When Cd5ZnS3Se3 (P3m1) (-1.5% biaxial strain in the (10-10) plane) is calculated with PBEsol, the mean atomic volume is 25.2 Å3/atom.
When monoclinic Zn2Hg2Se3S (Pm, no. 6) is calculated with PBEsol, the mean atomic volume is 24.6 Å3/atom.
When orthorhombic W2Ru5Ni (Amm2, no. 38) is calculated with PET-OMat-S (machine-learned potential), the mean atomic volume is 13.9 Å3/atom.
When tetragonal LiAg2SbSe4 (I-4, no. 82) is calculated with PET-MAD-S 1.6 (machine-learned potential), the mean atomic volume is 26.6 Å3/atom.
We ran PBEsol on Ti3Se4 (C2/m) (at 4 GPa) and found that its mean atomic volume is 17.9 Å3/atom.
When triclinic MgGa2Se3Te (P1, no. 1) (P1 ordered phase, 42% dissimilar pairs) is calculated with PBEsol, the mean atomic volume is 26.6 Å3/atom.
When Ga8P7Sb (I-42m) is calculated with r²SCAN, the mean atomic volume is 21.2 Å3/atom.
When monoclinic Cd5HgS3TeSe2 (Cm, no. 8) (-1.6% (001) biaxial strain) is calculated with Stillinger-Weber (force field), the mean atomic volume is 26.7 Å3/atom.
We ran r²SCAN on monoclinic BaSrNH (Cm, no. 8) and found that its mean atomic volume is 21.3 Å3/atom.
When HfZrSbP (P-6m2) is calculated with LDA, the mean atomic volume is 19.8 Å3/atom.
We ran vdW-DF-C09 on monoclinic AuCd2InSe4 (Cm, no. 8) and found that its mean atomic volume is 27.7 Å3/atom.
We ran r²SCAN on tetragonal YScIn2N4 (I-4m2, no. 119) and found that its mean atomic volume is 12.9 Å3/atom.